Computed values

At the hybrid DFT (HSE06) level, Ga in Cmcm (pressure: 9 GPa) shows an electronic density of states near the Fermi level (within about 0.2 eV) of 0.273 states/eV per atom and a mean Fermi speed of 15.63 10⁵ m/s. At the hybrid DFT (HSE06) level, HgSnSe in Cmme (pressure: 4.5 GPa) shows an electronic density of states near the Fermi level (within about 0.2 eV) of 0.114 states/eV per atom. At the hybrid DFT (HSE06) level, RbCd4P2Bi in R-3m shows an electronic density of states near the Fermi level (within about 0.2 eV) of 0.039 states/eV per atom. According to DFT (PBEsol), IrAg2CuAl4 in P3m1 has an electronic density of states near the Fermi level (within about 0.2 eV) of 0.234 states/eV per atom, a Voigt–Reuss–Hill shear modulus of 40.39 GPa, an aggregate Young's modulus Y (VRH) of 110.0 GPa, a C11 of 203.8 GPa, a C12 of 113.2 GPa and a C13 of 90.40 GPa. At the rSCAN level, WCu2Al in P4mm shows an electronic density of states near the Fermi level (within about 0.2 eV) of 0.362 states/eV per atom and a mean Fermi speed of 5.497 10⁵ m/s. According to r2SCAN+SOC, Ta3Mo3Sb2 in R32 has an electronic density of states near the Fermi level (within about 0.2 eV) of 0.494 states/eV per atom. At the hybrid DFT (HSE06) level, Mg2NiCu in P4/mmm shows an electronic density of states near the Fermi level (within about 0.2 eV) of 0.354 states/eV per atom and a mean Fermi speed of 8.108 10⁵ m/s. According to DFT (r2SCAN), Ti4Cr in I4/m (on the lattice of V4Cr) has an electronic density of states near the Fermi level (within about 0.2 eV) of 1.122 states/eV per atom. At the rev-vdW-DF2 level, CuGaSe2 in P3m1 shows an electronic density of states near the Fermi level (within about 0.2 eV) of 0.208 states/eV per atom and a mean Fermi speed of 2.495 10⁵ m/s. At the MS2 level, Nb2Ru in P-3m1 shows an electronic density of states near the Fermi level (within about 0.2 eV) of 0.441 states/eV per atom. According to hybrid DFT (HSE06), Ba2RhCu2 in R-3m has an electronic density of states near the Fermi level (within about 0.2 eV) of 0.589 states/eV per atom. At the hybrid DFT (HSE06) level, Sc2TiN2 in Immm shows an electronic density of states near the Fermi level (within about 0.2 eV) of 0.451 states/eV per atom. At the rev-vdW-DF2 level, Na2Cu2ZrSe4 in C2/m (on the lattice of Na2Cu2ZrS4) shows an electronic density of states near the Fermi level (within about 0.2 eV) of 0.096 states/eV per atom. At the WC level, Ca4AuGa in P4/mmm (on the lattice of Sr4AuGa) shows an electronic density of states near the Fermi level (within about 0.2 eV) of 0.702 states/eV per atom. At the DFT (PBEsol) level, MoRuNiAl in F-43m (constrained to the TiRuNiAl lattice) shows an electronic density of states near the Fermi level (within about 0.2 eV) of 1.141 states/eV per atom, a mean Fermi speed of 2.148 10⁵ m/s, a DOS spin polarization near E_F of -32.63 % and a maximum spin magnetic moment on a single atom of 0.481 μ_B. According to hybrid DFT (HSE06), NbTiCN in R3m (pressure: 7.5 GPa) has an electronic density of states near the Fermi level (within about 0.2 eV) of 0.269 states/eV per atom and a mean Fermi speed of 7.890 10⁵ m/s.